{"compound": "amorphous phase of InGaZnO4 (3 K/ps quench)", "system": "Ga atom (bonded to 4 O; 2.47 Å from the defect) at an O vacancy with one H 2.9 Å away (charge -1; as H on metal; the missing O was bonded to 3 In; the metals nearest to the vacant site are In at 1.9 Å, In at 1.9 Å, In at 2.0 Å, Zn at 2.9 Å and Ga at 3.5 Å)", "method": "DFT-r2SCAN", "remark": "not checked against measurements; a learned potential made the glass; metals trap two of the electrons, and in HSE06 such forms are almost never as stable as charge +1; includes a lasting rearrangement of the glass; without the cell's charged background, about 0.2 eV higher per unit of positive charge; with the core hole its sign may differ", "initial-state Ga 1s core-level shift (CLS) from the mean Ga binding energy in the defect-free film [eV]": 0.04, "initial-state Ga 1s core-level binding energy shift relative to the same atom in the defect-free structure [eV]": -0.22}